We ran r²SCAN on a dilute Si impurity in tetragonal Au2V3 (I4/mmm) (remark: it replaces V) and found that its E_sol at the solubility limit is 0.98 eV and its volume change ΔV is 1.0 Å³ per solute atom.
We ran HSE on the S_As defect in rhombohedral Ga4CdAs4S (R3m) (site 3a at 0 0 0.05) and found that its (1+/0) thermodynamic transition level above the valence band edge is 1.24 eV and its (1+/0) thermodynamic transition level below the conduction band edge is 0.00 eV.